First-principles data

1. TlIn₂UTe₄ in P2/m, #10: r2SCAN+rVV10 absolute local spin moment on U including SOC 2.36 μ_B